First-principles data

Task: estimate the r2SCAN result for the recoil ejection of H from the surface of Ge(100)-(2×1), with one SH and one H on each dimer, and every SH on the same side of the row (kick along the outward normal to the H atom, which has 1 H-S bond to the surface and is outermost, 1.28 nm² cell at 0 K).
Answer: length of its H-S bond to the surface (before the kick) 1.35 Å, Bader charge of the kicked H (before the kick) 0.02 e and mean Bader charge of the S bonded to it (before the kick) -0.38 e

Task: estimate the r2SCAN with semicore states result for an In atom (bonded to 6 O at 2.13 to 2.42 Å) in amorphous In-Ga-Zn oxide (In:Ga:Zn = 2:3:1) (defect-free, quenched sample 5) (remark: such values missed their lab check, which had only other elements; a learned potential made the glass).
Answer: quadrupole coupling C_Q of ¹¹⁵In -112 MHz

Q: What does DD-r2SCAN give for Ge on Ga's site next to interstitial N in wurtzite GaN (space group P63mc) (in its lowest form at each charge) (remark: the pair may not be bound; not checked against measurements)?
A: The relaxation volume (charge +2, Fermi level at the valence band top) is 12.8 Å³, the relaxation volume (charge +2, Fermi level at the conduction band bottom) is 24.8 Å³, the slope of the formation energy with tensile biaxial strain in the (001) plane (charge +2, Fermi level at the valence band top) is -294 meV/%, the slope of the formation energy with tensile strain under uniaxial stress along [100] (charge +2, Fermi level at the valence band top, minimum over orientations) is -118 meV/% and the slope of the formation energy with tensile strain under uniaxial stress along [100] (charge +2, Fermi level at the valence band top, maximum over orientations) is -60 meV/%.

Task: estimate the r2SCAN ΔSCF on r2SCAN+rVV10 geometries result for a Cl atom (bonded to Si of the surface; Cl-surface Si 2.06 Å) of reacted Cl2 (split into 2 × Cl (on Si)) on chlorine-passivated Si<sub>0.5</sub>Ge<sub>0.5</sub>(100)-2×1 surface (one Cl on each dimer atom) (adsorption density 0.82 nm⁻²) (remark: not checked against measurements; one random arrangement of the alloy; other products may be lower).
Answer: core-level Cl 2p3/2 binding-energy shift (relative to Cl bonded to Cl in gaseous Cl2) -3.17 eV, initial-state part of the Cl 2p3/2 shift (relative to Cl bonded to Cl in gaseous Cl2) -0.53 eV and final-state (screening) part of the Cl 2p3/2 shift (relative to Cl bonded to Cl in gaseous Cl2) -2.64 eV

Q: What does r2SCAN+rVV10 give for the band of the C-H stretch of CH bonded to two C and W (the 2nd highest in wavenumber of 3 such; one mode per cell) at the reacting site after the step aniline → NHPh* + H* (aniline dissociates at a bond to H) on bare (110)-oriented W (simulation cell of 1.1 nm²) (remark: such values missed their lab check in r2SCAN+rVV10; the product may have lower forms)?
A: The harmonic wavenumber is 3112 cm-1, the anharmonic wavenumber (Morse estimate) is 2976 cm-1 and the harmonic wavenumber with D in place of H is 2296 cm-1.

Task: estimate the r2SCAN+rVV10 result for the reaction Zr(C2H5)3* + F* + C2H6(g) → Zr(C2H5)4* + HF(g) at a top Zr atom (originally bonded to 6 F) on amorphous ZrF4 (1.39 nm² cell) (remark: not checked against measurements; one site of one small amorphous model).
Answer: reaction energy of the ligand's uptake 3.08 eV

Task: estimate the HSE06 ΔSCF on r2SCAN+rVV10 geometries result for a surface Hf atom (bonded to 3 O and 4 F, and to F of the adsorbate; 2.2 Å below the adsorbate-free surface's top heavy atom) beside intact adsorbed WF6 on fluorinated monoclinic HfO2(-111), with 18.3 F per nm² (coverage 0.76 per nm²) (remark: its lab check passed, but had no case like this; the surface is metastable, as it has a lower form; a bond of the surface opens; less sure for a transition metal in a compound).
Answer: core-level Hf 4f7/2 binding-energy shift (relative to the substrate's own line) 1.13 eV

Q: What does HSE06 give for the complex formed by an yttrium substitutional on hafnium and an yttrium substitutional on hafnium in zircon-type hafnium silicate (charge 0, spin 1, about C2h symmetry, nucleus: O with 1 Si at 1.62 Å, 1 Hf at 2.10 Å and 1 Y at 2.33 Å, 2.88 Å from the atom with the most spin, mean of 4 alike)?
A: The principal ¹⁷O hyperfine value (smallest in size) is 0.51 MHz, the principal ¹⁷O hyperfine value (middle in size) is 0.69 MHz, the principal ¹⁷O hyperfine value (largest in size) is -4.44 MHz and the core-polarization part of the isotropic ¹⁷O hyperfine coupling is 1.33 MHz.

Task: estimate the HSE06 result for Sn on In's site next to a vacancy of Ga in CuAu-I ordered InGaAs2 (space group P-4m2) (an ordered alloy, in its lowest form at each charge) (remark: not checked against measurements).
Answer: lowest principal value of the elastic dipole (positive if it expands the crystal) (charge -1, Fermi level at the valence band top) -8.2 eV, middle principal value of the elastic dipole (positive if it expands the crystal) (charge -1, Fermi level at the valence band top) -4.1 eV and highest principal value of the elastic dipole (positive if it expands the crystal) (charge -1, Fermi level at the valence band top) -2.6 eV

Q: What does HSE06 ΔSCF on r2SCAN geometries give for an O atom (of a hydroxyl; neighbours Ga at 1.90 Å (which has 4 O), Ga at 2.24 Å (5 O), Zn at 2.28 Å (4 O); H at 0.979 Å; 0.98 Å from the defect) at interstitial H (charge +1; as a hydroxyl; nearest metals Ga at 2.4 Å, Zn at 2.5 Å, Zn at 2.5 Å, Zn at 2.7 Å and Zn at 2.7 Å) in amorphous Ga-Zn oxide (Ga:Zn = 1:2) (remark: a learned potential made the glass; includes a lasting rearrangement of the glass; without the cell's charged background, about 0.2 eV higher per unit of positive charge)?
A: The core-level O 1s binding-energy shift (relative to its element's mean in the defect-free film) is 1.39 eV.

Task: estimate the r2SCAN on HSE06 geometries result for Ag on Al's site in wurtzite AlN (space group P63mc) (charge 0, spin 1, about C1 symmetry, nucleus: Al with 4 N at 1.88 to 1.90 Å, 4.6 Å from the atom with the most spin).
Answer: quadrupole coupling eQVzz/h of ²⁷Al 3.30 MHz and net spin on the atom (in its Voronoi cell) -0.001 electrons

Q: What does LDA on r2SCAN+rVV10 geometries give for a shorted FeCAP made of (001)-oriented Pca21 Hf<sub>0.5</sub>Zr<sub>0.5</sub>O<sub>2</sub> and (111)-oriented, titanium-terminated TiN electrodes (8 cation planes, ordered alloy model, TiN in the rock-salt structure strained to fit the film, abrupt interfaces with a single polar domain, P counted from cubic fluorite, top-interface first electrode plane with its metal swapped for Mo, polarized away from the top interface) (remark: not checked against measurements; the film became distorted at an interface)?
A: The out-of-plane electric field in the film (negative if it opposes the polarization) is -4.6 MV/cm.

Q: What does r2SCAN + a Boltzmann size-effect model give for B<sub>6</sub>Nb<sub>5</sub> (space group No. 65) (top surface (100), transport within that plane at right angles to [001], monocrystalline, completely diffuse boundary scattering, cell chosen with a < b) (remark: not checked against measurements; its bulk resistivity comes from a calculation that missed its lab check)?
A: The thin-film resistivity at 295 K (5 nm thick) is 22.5 μΩ cm, the thin-film resistivity at 295 K (10 nm thick) is 17.4 μΩ cm and the thin-film resistivity at 295 K (20 nm thick) is 14.7 μΩ cm.

Q: What does PBEsol on HSE06 geometries give for the complex formed by a germanium substitutional on silicon and a magnesium substitutional on silicon in alpha-quartz silica (space group No. 154) (charge -1, spin 1/2, about C1 symmetry, nucleus: Si with 4 O at 1.61 to 1.62 Å, 5.78 Å from the atom with the most spin) (remark: HSE06, which gave the structure, may spread the hole too far)?
A: The net spin on the atom (in its Voronoi cell) is 0.000 electrons.

Task: estimate the LDA result for vacancy-compensated Y-doped Hf<sub>0.5</sub>Zr<sub>0.5</sub>O<sub>2</sub> in the antipolar Pbca structure, 12.5% Y on cation sites, 3.12% V_O on O sites (epitaxially strained to the (111) plane of the polar phase at 0% biaxial strain, in its own lowest-energy orientation, single Hf<sub>14</sub>Zr<sub>14</sub>Y<sub>4</sub>O<sub>62</sub> SQS) (remark: not checked against measurements).
Answer: shortest edge of the pseudocubic cell 5.023 Å, middle edge of the pseudocubic cell 5.086 Å and longest edge of the pseudocubic cell 5.174 Å

Task: estimate the PBEsol result for perovskite BaTiO3 with 4 K for Ba and 4 Nb for Ti in 8 formula units (one quasi-random cell, stress-free, space group Cc, pseudocubic axes a ≤ b ≤ c) (remark: the same calculation in PBEsol on the r2SCAN+rVV10 structure missed its lab check).
Answer: optical permittivity along a 5.90, optical permittivity along b 5.76 and optical permittivity along c 5.76

Q: What does PBEsol on r2SCAN geometries give for interstitial Zn in amorphous Ti<sub>35</sub>Al<sub>15</sub>N<sub>50</sub> (starting positions at the largest voids, after relaxation, mean over sites) (remark: the same calculation in r2SCAN missed its lab check; a learned potential made the glass; single hops understate the barrier to diffusion)?
A: The barrier of the easiest single hop is 1.14 eV and the solution energy at the easiest hop's saddle (against bulk Zn) is 2.20 eV.

Task: estimate the HSE06 result for V_Ga near the HfO<sub>2</sub>/(0001)-oriented GaN interface (interface 1: Ga-polar GaN(0001) against HfO<sub>2</sub>, site 3.5 Å into GaN with 4 N neighbours) (remark: one site in one model; the defect moves or rebonds away from this site; includes a wider rearrangement of the stack; not converged with the cell's size; an unsure charge correction; this method missed its lab check).
Answer: transition level above valence band of GaN (+4/+3) 0.24 eV, transition level below conduction band of GaN (+4/+3) 2.97 eV, transition level above valence band of amorphous HfO2 (+4/+3) 1.33 eV and transition level below conduction band of amorphous HfO2 (+4/+3) 4.23 eV

Q: What does PBEsol give for diffusion of the pair of substitutional W and a vacancy on Al sites along the coincidence interface of Al3Sc(111) with O-terminated α-quartz SiO2(0001) (matched at 3:4 surface cells, rotated by 30°, SiO2 strained by 1.7% and 1.7%) (remark: the same calculation in r2SCAN missed its lab check; an idealized interface; the defect's lowest form includes an antisite, and might come apart; a lower structure may exist)?
A: The segregation energy from the same defect in bulk Al3Sc (negative if bound) is -2.34 eV.

Task: estimate the r2SCAN+rVV10 result for RuO<sub>4</sub> on hydroxylated rutile SnO<sub>2</sub>(110) (4.7 terminal OH, 4.7 bridging OH per nm²) (molecular adsorbate, areal density 0.78 nm⁻²).
Answer: deformation energy of the surface 0.02 eV, deformation energy of the adsorbate 0.01 eV, interaction energy of the deformed adsorbate and surface -0.52 eV, nonlocal dispersion term of the adsorption energy -0.29 eV, zero-point energy change on adsorption 0.02 eV and highest harmonic wavenumber of the adsorbate 983 cm-1

Q: What does r2SCAN+rVV10 give for BaTiO<sub>3</sub> (perovskite, 8 f.u. cell, 2 Na in place of Ba, 2 Ta in place of Ti) (Cm (No. 8), one SQS, σ<sub>ij</sub> = 0) (remark: not checked against measurements)?
A: The share of O in the valence band edge is 0.99, the share of Ti in the conduction band edge is 0.79, the share of Ta in the conduction band edge is 0.14 and the share of O in the conduction band edge is 0.06.

Task: estimate the LAK on r2SCAN geometries result for an O atom (bonded to 1 In and 3 Zn at 1.97 to 2.18 Å) (the lower in coupling of 2 such) in amorphous In-Zn oxide (In:Zn = 1:5) (defect-free, quenched sample 3) (remark: such values missed their lab check; a learned potential made the glass).
Answer: quadrupole coupling C_Q of ¹⁷O 1.50 MHz

Task: estimate the rev-vdW-DF2 result for an ordered monolayer of the carboxylic acid C9H18O2 (R-COOH → RCOO* + ½ H2, R = octyl) on bare CoSi2(111), ending in a Si-Co-Si trilayer (molecules packed at 4.1 per nm², 2 to a cell) (remark: not checked against measurements).
Answer: reaction energy per molecule (from the uncoated surface and the gas, negative if favourable) -1.85 eV, reaction energy per area (from the uncoated surface and the gas, negative if favourable) -7.6 eV/nm² and work function of the uncoated surface 5.32 eV

Q: What does HSE06 give for B_C near the interface of SiO<sub>2</sub> with the polar (0001) and (000-1) faces of 4H-SiC (in 4H-SiC, 1.3 Å from Si-face SiO<sub>2</sub>/4H-SiC(0001) interface 1, site coordinated by 4 Si) (remark: one site in one model)?
A: The net spin moment (charge state +1) is 0.00 μB, the length of the B atom's shortest bond, to O (charge state +1) is 1.503 Å and the intrinsic atomic orbital (IAO) charge of the B atom (charge state +1) is 0.27 e.